Simulation summary

| formula | symmetry | system | theory | remark | result |
|---|---|---|---|---|---|
| Al$_{8}$C$_{3}$N$_{4}$ | R-3m | (10-11) face, Al-terminated, with N, Al, C, Al, N, Al and C beneath | DFT-r2SCAN | - | work function 3.32 eV |
| KTe3O6F | R-3 | (10-11) surface, ending in O over Te2O2F | DFT-r2SCAN | - | tensile surface stress averaged over directions -0.2 N/m |
| WSi2O6 | C2/c | (110) surface, ending in O over WO | r²SCAN+U | - | surface energy 1.07 J/m² |
| PdGe$_{2}$ | Fm-3m | (111) face, Ge-terminated, with Pd beneath | DFT-r2SCAN | - | outer atoms move out from slab middle (Ge) -0.12 Å |
| Cr3PdN | P-4m2 | dilute Si solute | DFT-r2SCAN | it replaces Pd; with a chemical potential of -0.3 eV for the replaced atom | heat of solution from its element -0.38 eV |
| SrIrGe$_{3}$ | I4mm | (101) face, terminated by half a plane of Sr, with Ge and Ge beneath | DFT-r2SCAN | - | work function 2.74 eV |
| Al$_{2}$Ti$_{5}$N$_{3}$ | R-3m | (10-11) face, Al-terminated, with Ti, Ti, N, N and Ti beneath | DFT-r2SCAN | - | work function 3.92 eV |
| harmunite (CaFe$_{2}$O$_{4}$) | - | (100) face, Ca-terminated, with O beneath | r²SCAN+U | - | calculated gap at face 1.51 eV |
| AgAl$_{3}$As$_{2}$Te$_{2}$ | P-4m2 | C$_{\mathrm{As}}$, at the defect's most favorable μ limit | r²SCAN+rVV10 with HSE06 band edges | further charges may be stable | formation energy with Fermi level in mid gap 0.91 eV |
| AgCuCdGeSe$_{4}$ | I-4 | (101) face, terminated by half a plane of Cd, with Se beneath, from the bulk band edges | DFT-HSE06 | - | ionization potential 5.55 eV |
| AgMg2AlTe4 | I-42m | self-trapped hole | r²SCAN+rVV10 | no self-trapped carrier was found | trapping energy 0.00 eV |
| CaTiTeO$_{6}$ | P312 | Sb$_{\mathrm{Te}}$, at the defect's most favorable μ limit | r²SCAN with HSE06 band edges | further charges may be stable | formation energy with Fermi level in mid gap 1.29 eV |
| CdZnSe2 | Pmn21 | (010) surface, ending in CdSe over CdSe, from the bulk band edges | r²SCAN+rVV10 | - | electron affinity 4.52 eV |
| C$_{12}$H$_{12}$O$_{6}$P$_{2}$Pb | C2/c | - | DFT-HSE06 | - | calculated layer band gap 5.38 eV |
| diamond-cubic Ge | Fd-3m | F$_{\mathrm{i}}$–O$_{\mathrm{i}}$ complex | DFT-HSE06 | - | binding energy (positive if they attract) (Fermi level at the valence band's top) 0.56 eV; binding energy (positive if they attract) (Fermi level at mid-gap) 0.43 eV; binding energy (positive if they attract) (Fermi level at the conduction band's bottom) 0.43 eV; binding energy (positive if they attract) (between neutral defects) 0.43 eV |
| Co$_{0.746}$Pt$_{0.254}$ | Fm-3m | randomly mixed alloy | DFT-r2SCAN | - | energy of formation -0.03 eV per atom |
| RbFeP$_{2}$O$_{7}$ | P2$_{1}$/c | (010) face, terminated by half a plane of O, with O, O, O, FePO, P, Rb, O, O, O, O, Rb, P, FePO, O, O, O and 2 O beneath | r²SCAN+U | - | outer atoms move out from slab middle (O) 0.19 Å |
| dolomite CaMg(CO$_{3}$)$_{2}$ | - | V$_{\mathrm{Mg}}$ | r²SCAN with HSE06 band edges | further charges may be stable | zero phonon line (electron capture at charge -1) 4.58 eV; relaxation energy (electron capture at charge -1) 1.38 eV; mean phonon energy (electron capture at charge -1) 101 meV; classical barrier to nonradiative capture (electron capture at charge -1) 1.85 eV; emission peak if radiative (electron capture at charge -1) 3.20 eV; emission width at 300 K (electron capture at charge -1) 0.90 eV |
| Ba$_{2}$CaO$_{2}$F$_{2}$ | I4/mmm | (101) face, terminated by half a plane of CaO, with F beneath, from the bulk band edges | DFT-r2SCAN | - | electron affinity 0.42 eV |
| MgSnO3 | R3c | interstitial Sn | DFT-HSE06 | - | transition level above valence band (+4/+3) 3.51 eV; transition level below conduction band (+4/+3) 0.63 eV |
| Ca$_{4}$AsPO | I4mm | C$_{\mathrm{P}}$ | r²SCAN with HSE06 band edges | - | zero phonon line (electron capture at charge 0) 1.05 eV; relaxation energy (electron capture at charge 0) 0.42 eV; mean phonon energy (electron capture at charge 0) 32 meV; lower bound on the Huang Rhys factor (electron capture at charge 0) 13.1; classical barrier to nonradiative capture (electron capture at charge 0) 0.24 eV; emission peak if radiative (electron capture at charge 0) 0.63 eV |
| KTb$_{2}$CuS$_{4}$ | Cmcm | (001) face, S-terminated, with Tb beneath, from the bulk band edges | DFT-r2SCAN | 4f levels left out | electron affinity 4.00 eV |
| MgCuAs | P4/nmm | (100) face, MgCuAs-terminated, with MgCuAs beneath | DFT-r2SCAN | - | work function 3.77 eV |
| monoclinic Ga$_{2}$O$_{3}$ | - | C$_{\mathrm{O}}$–F$_{\mathrm{O}}$ complex | DFT-r2SCAN | - | transition level above valence band (+1/-1) 2.24 eV |
| BaTe3 | P-421m | Te vacancy, site 4e at 0.2 0.7 0.5 | r²SCAN+rVV10 with HSE06 band edges | further charges may be stable | transition level above valence band (+2/0) 0.34 eV; transition level below conduction band (+2/0) 1.16 eV; transition level above valence band (0/-2) 1.27 eV; transition level below conduction band (0/-2) 0.23 eV |
| orthorhombic BaF$_{2}$ | Pnma | Cl$_{\mathrm{F}}$, Wyckoff 4c, x = 0.47, y = 0.25, z = 0.83 | r²SCAN with HSE06 band edges | - | transition level above valence band (+2/0) 1.47 eV; transition level below conduction band (+2/0) 7.65 eV |
| Cu$_{10}$Te$_{4}$S$_{13}$ | Cm | H$_{\mathrm{i}}$ | DD-RSH-CAM | further charges may be stable | transition level above valence band (+1/-1) 1.07 eV; transition level below conduction band (+1/-1) 0.41 eV |
| Ni$_{0.25}$Zn$_{0.75}$WO$_{4}$ | P2/c | randomly mixed alloy | r²SCAN+U | - | mixing energy 0.5 meV/atom; interaction parameter 0.016 eV per shared site; net spin moment 0.00 μB/atom; density 7.91 g/cm³; volume above Vegard's law 0.0 % |
| high-pressure clinoenstatite (MgSiO3) | C2/c | Co on Mg's site, site 4e at 0 0.1 0.25 | r²SCAN with HSE06 band edges | - | emission width at 300 K (hole capture at charge -1) 0.73 eV |
| hexagonal Laves phase ReBe$_{2}$ | - | (10-11) face, Re-terminated, with 2 Be beneath | DFT-r2SCAN | - | work function 4.50 eV |
| NdPS | Pnma | V$_{\mathrm{S}}$, 4c position, (x, y, z) = (0.48, 0.25, 0.69), growth chemical potentials minimizing the defect's E$_{form}$ | r²SCAN with HSE06 band edges | - | formation energy with Fermi level at valence band top (charge +2) 0.43 eV; formation energy with Fermi level at valence band top (charge +1) 1.13 eV; formation energy with Fermi level at valence band top (charge 0) 1.88 eV |
| TbBi$_{2}$O$_{4}$Br | P4/mmm | V$_{\mathrm{O}}$ | DFT-HSE06 | further charges may be stable; 4f levels left out | transition level above valence band (+2/+1) 2.25 eV; transition level below conduction band (+2/+1) 0.03 eV; transition level above valence band (+1/0) 2.27 eV; transition level below conduction band (+1/0) 0.00 eV |